Simulation summary

When monoclinic CdBeSe$_2$ (Cm, #8) (biaxially strained by -2.25% in the (010) plane, cell otherwise fixed) is calculated with DFT (PBEsol) (remark: doubtful: two programs disagree under PBEsol), the strain energy is 11.22 meV per atom. When Mg3Hg3Se4Te2 (P3m1) is calculated with PET-OMat-S (machine-learned potential), the C44 is 11.82 GPa, the Hill-averaged Poisson ratio is 0.341, the longitudinal wave speed c$_L$ in a polycrystal is 3.209 km/s, the v$_t$ (polycrystal) is 1.577 km/s and the elastic Debye temperature θ$_D$ is 168.0 K. When rhombohedral Al$_4$GaN$_5$ (R3m, #160) is calculated with PET-OMAD-S+D3(BJ) (machine-learned potential), the B$_0$ is 199 GPa. When tetragonal Al$_5$P$_4$As (I$\bar{4}$m2, #119) ([100] axis strained by -3.6%, remaining dimensions unchanged) is calculated with DFT (PBEsol), the computed bandgap energy is 1.03 eV. When orthorhombic Cu$_2$LiNaS$_2$ (Imm2, #44) is calculated with PET-OMat-S+D3(BJ) (machine-learned potential), the B$_0$ is 61 GPa. We ran DFT (PBEsol) on cubic AlCa$_3$N (Pm$\bar{3}$m, #221) (remark: without LO-TO splitting) and found that its highest optical phonon frequency at Γ is 284 cm^-1. When trigonal Ge$_3$C (P3m1, #156) ((10$\bar{1}$0)-plane biaxial strain: -2.4%) is calculated with DFT-LDA, the DOS near E$_F$ (about ±0.2 eV) is 0.217 states/eV per atom, the average electron speed at the Fermi level is 4.462 10⁵ m/s, the strain energy is 12.92 meV per atom and the mean biaxial stress (tension positive) is -5.154 GPa. When orthorhombic AlInZnO$_4$ (Imma, #74) is calculated with DFT (PBEsol), the ε(0) is 11.2. When RbMgBiBr6 (P312) is calculated with DFT (PBEsol) (remark: doubtful), the conduction-band effective mass is 0.90 m_0. When cubic AgLiNaP (F$\bar{4}$3m, #216) is calculated with PET-MAD-S 1.6 (machine-learned potential), the B$_0$ is 55 GPa. When WMo2Cr (F-43m) is calculated with DFT-LDA, the ΔH$_f$ is 0.05 eV atom⁻¹. We ran DFT (PBEsol) on orthorhombic Cu$_4$CaSrSi$_4$ (Cmmm, #65) and found that its longitudinal wave speed c$_L$ in a polycrystal is 6.000 km/s, its v$_t$ (polycrystal) is 3.499 km/s and its elastic Debye temperature θ$_D$ is 455.3 K. We ran DFT (PBEsol) on cubic RuTaLiSi (F$\bar{4}$3m, #216) and found that its ΔH$_f$ is -0.52 eV atom⁻¹. When Au5InSb (P4/mmm) is calculated with DFT (PBEsol), the average volume per atom is 19.8 Å^3/atom. We ran N12 on tetragonal Zn$_3$La$_2$Sr (P4/mmm, #123) (in the CaLa$_2$Zn$_3$ lattice) and found that its DOS near E$_F$ (about ±0.2 eV) is 0.840 states/eV per atom. We ran r2SCAN+SOC on orthorhombic AlInSc$_3$N$_5$ (Imm2, #44) and found that its ΔH$_f$ is -1.49 eV atom⁻¹. We ran MACE-MPA-0 (machine-learned potential) on cubic Ni$_4$TiMg (F$\bar{4}$3m, #216) and found that its B$_0$ is 155 GPa. We ran BLYP on trigonal MoNb$_2$TiN$_4$ (P3m1, #156) (remark: doubtful: it includes the strain energy of another functional's geometry) and found that its ΔH$_f$ is -0.87 eV atom⁻¹. When Ti2MoNi (Fm-3m) (on the lattice of Ti2MoAl) is calculated with HSE06 hybrid DFT, the magnetization M is 0.09 μB per atom. We ran DFT (PBEsol) on orthorhombic CaS$_3$ (calcium trisulfide) (Aea2, #41) ((001)-plane biaxial strain: -2.25%) (remark: doubtful) and found that its ε$_∞$ (isotropic average) is 7.069 and its orientationally averaged refractive index in the long-wavelength limit is 2.659. When rhombohedral GaAsO$_3$ (R3m, #160) is calculated with TASK, the conduction-band effective mass is 0.38 m_0. When rhombohedral AlIn$_3$As$_3$P (R3m, #160) is calculated with PET-MAD-S 1.6 (machine-learned potential), the ΔH$_f$ is -0.43 eV atom⁻¹. We ran r2SCAN meta-GGA on GaAlN2 (Pmn21) and found that its longest Ga bond length in the first coordination shell is 1.960 Å. We ran r2SCAN meta-GGA on tetragonal Zn$_2$HgMgTe$_4$ (I$\bar{4}$2m, #121) and found that its mass density is 5.713 g/cm³, its nearest-neighbor distance averaged over all atoms is 2.701 Å, its a is 6.276 Å, its cell length c is 12.78 Å and its ⟨d⟩ from the Te site to its 4 NNs is 2.736 Å.